* interstitial Ga near the interface of amorphous Al2O3 on amorphous InGaZn4O7, 1.0 Å into the amorphous InGaZn4O7 from interface 1, bonded to 5 O at charge +3, bonded to 3 O + 1 Zn at charge +1: HSE06 (remark: one site in one model; one charge is only metastable; includes a wider rearrangement of the stack; the defect moves or rebonds away from this site; this method missed its lab check) Fermi level above the amorphous InGaZn4O7 VBM at which charge states +3 and +2 have equal formation energy 3.77 eV, trap level (+3/+2) below EC of a-InGaZn4O7 -1.30 eV, Fermi level above the amorphous Al2O3 VBM at which charge states +3 and +2 have equal formation energy 3.66 eV, trap level (+3/+2) below EC of a-Al2O3 1.77 eV, Fermi level above the amorphous InGaZn4O7 VBM at which charge states +3 and +1 have equal formation energy 2.91 eV, trap level (+3/+1) below EC of a-InGaZn4O7 -0.44 eV
* Ga on Hf's site near the interface of amorphous HfO2 on amorphous InGaZn4O7, 1.0 Å into the amorphous HfO2 from interface 1, at a site bonded to 7 O: r2SCAN (remark: one site in one model; one charge is only metastable; the glass itself may hold the carrier; the same calculation in HSE06 missed its lab check) Fermi level above the amorphous InGaZn4O7 VBM at which charge states 0 and -1 have equal formation energy -0.04 eV